Calculated properties

PET-MAD-S 1.6 (machine-learned potential) predicts that Si4GeC3 [P-43m] has a highest Γ-point phonon frequency of the simulation cell of 704.4 1/cm and a formation energy referenced to the F-43m phases of SiGe and SiC of 417.4 meV per atom.
SevenNet-l3i5+D3(BJ) (machine-learned potential) predicts that ordered SrHf0.5Zr0.5O3 [I4/m] has a highest Γ-point phonon frequency of the simulation cell of 810.6 1/cm.
WC gives cubic diamond (carbon) a highest Γ-point phonon frequency of the simulation cell of 1305 1/cm.
GGA-PBE predicts that ordered Na0.25Li0.75H [Pm-3m] has a highest Γ-point phonon frequency of the simulation cell of 1132 1/cm and a formation energy referenced to the Fm-3m phases of NaH and LiH of 59.41 meV per atom.